{"compound": "w-InN", "system": "tungsten-for-indium substitution, direction-averaged, q = +3, n_def = 1e20 cm⁻³, carrier-phonon scattering not included", "method": "PBEsol (partly with r²SCAN force constants) + T-matrix and Boltzmann transport", "remark": "the same calculation in r2SCAN missed its lab check on dopants that give free carriers; the defect's scattering is probably a little low; from a small supercell, whose images affect the defect strongly; the host's gap nearly or wholly closes in this functional", "κL (300 K, defect IFC perturbation only) [W/mK]": 51.4}
{"compound": "α-Al2O3", "space_group": "R-3c", "system": "vacancy-hafnium pair (V_O–Hf_Al), charge -1, spin 1, about C1 symmetry, nucleus: O with 4 Al at 1.82 to 2.07 Å, 3.05 Å from the atom with the most spin", "method": "HSE06", "remark": "the ground state is unsure", "principal component of A(¹⁷O) with the smallest absolute value [MHz]": -35.1, "intermediate-magnitude principal value of the ¹⁷O hyperfine tensor [MHz]": -35.9, "¹⁷O A-tensor eigenvalue of largest magnitude [MHz]": -46.2, "core spin-polarisation contribution to A_iso(¹⁷O) [MHz]": 2.29}
{"compound": "MgO", "space_group": "Fm-3m", "system": "Li on Mg's site, charge +1, spin 1, about Cs symmetry, nucleus: O with 6 Mg at 2.08 to 2.14 Å, 2.96 Å from the atom with the most spin, mean of 2 alike", "method": "DD-PBE0 on HSE06 geometries", "remark": "HSE06, which gave the structure, may spread the hole too far", "isotropic ¹⁷O hyperfine constant A_iso [MHz]": -1.06, "¹⁷O anisotropic hfi parameter (A∥ − a)/2 [MHz]": -2.49, "¹⁷O CQ [MHz]": -0.80, "net spin within the atom's Voronoi cell [electrons]": 0.026}
{"compound": "one added water molecule, intact or split into two hydroxyls, in amorphous Ga-Zn oxide (Ga:Zn = 5:1)", "system": "at a site beside a void where it rests at charge 0 as a whole molecule, with O bonded to Ga at 2.05 Å", "method": "HSE06 (relaxed in HSE06)", "remark": "a learned potential made the glass; not checked against measurements, and a related check on crystals missed; one site in one model; includes a lasting rearrangement of the glass", "energy of two hydroxyls relative to the intact molecule [eV]": 0.44}